{"formula": "HfZrO4", "sg": "Pc", "case": "Co migration by the interstitial mechanism, an ordered alloy, path: the lowest for long-range travel along one line, charge +3", "xc": "hybrid DFT (HSE06)", "remark": "a change of spin could lower the barrier; a rival form or path lies close; the supercell may bias an open shell's anisotropy; not checked against measurements", "strain derivative of the migration barrier for biaxial strain in the (001) plane (tensile positive) [meV/%]": -23, "strain derivative of the migration barrier for uniaxial stress along [100] (tensile strain positive) [meV/%]": 2}